Calculated properties

PBEsol on HSE06 geometries run on monoclinic HfO₂ [No. 14], O self-interstitial adjacent to an O self-interstitial, charge +1, spin 1/2, about C1 symmetry, nucleus: O with 1 O at 1.46 Å and 3 Hf at 2.17 to 2.29 Å, part of the defect, 4.71 Å from the atom with the most spin finished: isotropic ¹⁷O hyperfine constant A_iso = 0.08 MHz, electron–nuclear dipolar coupling constant T for ¹⁷O (A∥ = A_iso + 2T) = -0.10 MHz, CQ(¹⁷O) = -16.7 MHz, N↑ − N↓ in the atom's Voronoi cell = 0.000 electrons
r2SCAN on HSE06 geometries run on alpha-quartz SiO₂ [No. 154], B replacing Si adjacent to B replacing Si, charge -1, spin 1/2, about C1 symmetry, nucleus: O with 1 B at 1.43 Å and 1 Si at 1.59 Å, 2.4 Å from the atom with the most spin (remark: in a test radical the isotropic part was over 25% off the all-electron value) finished: isotropic ¹⁷O hyperfine constant A_iso = -5.58 MHz, electron–nuclear dipolar coupling constant T for ¹⁷O (A∥ = A_iso + 2T) = -7.66 MHz
DD-PBE0 on HSE06 geometries run on theta-Al₂O₃, missing O atom, charge -1, spin 1/2, on the O site with 3 Al at a mean 1.79 Å, about Cs symmetry, nucleus: O with 3 Al at 1.81 to 1.86 Å, 4.18 Å from the atom with the most spin, mean of 2 alike finished: isotropic ¹⁷O hyperfine constant A_iso = -37.0 MHz, electron–nuclear dipolar coupling constant T for ¹⁷O (A∥ = A_iso + 2T) = -3.53 MHz, CQ(¹⁷O) = 2.52 MHz, N↑ − N↓ in the atom's Voronoi cell = 0.029 electrons